Q: What does r²SCAN+D3(BJ) give for a Pb-on-Bi substitution (5-fold site) in BiSbSe3 in Pmn21 (sublattice concentration 1/8)?
A: The cell parameter a is 4.044 Å, the cell length b is 12.25 Å, the lattice constant c is 11.36 Å, the average nearest-neighbor distance at the 5-coordinate dopant site is 3.003 Å and the change in cell volume per atom is 0.044 %.

Task: estimate the r2SCAN meta-GGA result for CaY2Te3 in Immm.
Answer: cell volume per atom 30.1 Å3/atom

Task: estimate the r2SCAN meta-GGA result for LaBiO3 in P21/c.
Answer: effective mass of electrons 0.66 m_0

Task: estimate the DFT-LDA result for the neutral Pb vacancy in K2PbSeTe in P21/m (40-site supercell).
Answer: largest on-site spin moment 0.000 μB

Task: estimate the r2SCAN meta-GGA result for Al substituting for B in SrPt2B in P3212 (1 in 9).
Answer: cell parameter a 5.764 Å, lattice constant c 7.481 Å, average nearest-neighbor distance at the 4-coordinate dopant site 2.407 Å and change in cell volume per atom 2.292 %

Task: estimate the SevenNet-l3i5 (machine-learned potential) result for a neutral Mg-on-Ga antisite defect in MgPt2Zn2Ga2 in R-3m (28-atom cell, chemical potentials of the pure elements).
Answer: energy of formation -0.10 eV

Task: estimate the DFT (PBEsol) result for an As-on-Ni substitution in BaNiO3 (barium nickelate) in P63mc (sublattice concentration 1/6).
Answer: ΔE_sub -1.48 eV

Q: What does SOGGA give for the (0001) facet of AgCu8 in R-3 (12.5 Å slab) (remark: doubtful: it includes the strain energy of another functional's geometry)?
A: The γ_surf is 1.79 J/m^2.